Compound	Symmetry	Case	Method	Remark	Formation energy per atom [eV atom⁻¹]
SnGeSbGaTe5	No. 156	-	rev-vdW-DF2	doubtful: it includes the strain energy of another functional's geometry	-0.17
B3AlN4	No. 156	-	SevenNet-l3i5 (machine-learned potential)	-	-0.95
Pt2GeSi	No. 31	-	DFT-PBE	doubtful: it includes the strain energy of another functional's geometry	-0.51
Sb4SSe2Te3	No. 8	-	PBE+D3	-	-0.21
WSSe	No. 164	2D form, 1 layer	vdW-DF-cx	doubtful: it includes the strain energy of another functional's geometry	-0.69
Mo2TeS3	-	2D form	SevenNet-l3i5 (machine-learned potential)	-	-0.71
CaZrCo4Si4 (calcium zirconium cobalt silicide)	No. 12	-	MACE-MPA-0 (machine-learned potential)	-	-0.70
Ni3PtAs8 (nickel platinum arsenide)	No. 148	-	PET-OMat-S (machine-learned potential)	-	-0.29
GeSc2SeTeS2	No. 44	-	DFT-PBEsol	-	-1.19
HInO2	Pmn21	-	r2SCAN+rVV10	-	-1.63
SnPtS2Se2	No. 10	2D form, 1 layer	rev-vdW-DF2	-	-0.39
Mg3ZnS2Se2	Fmm2	-	DFT-PBEsol	-	-1.16